First-principles data

Q: What does r2SCAN+rVV10 give for the band of the rock of CH3 bonded to N (mixed with the antisymmetric N-C stretch of CH3 bonded to N; the 3rd highest in wavenumber of 3 such; 2 modes per cell) at the reacting site after the step Zr-O-H* + Hf(NMe2)4 → Zr-O-Hf(NMe2)3* + HNMe2 (earlier: ZrCl4 binds at O-H and loses Cl as HCl, then H2O replaces the grafted group's Cl with OH, releasing HCl (three times)) on hydroxylated (101) face of α-cristobalite SiO2 with 4.9 OH nm⁻² present as single silanols (cell covering 1.6 square nanometres) (remark: the product may have lower forms)?
A: The band composition (share of the assigned motion) is 73 %.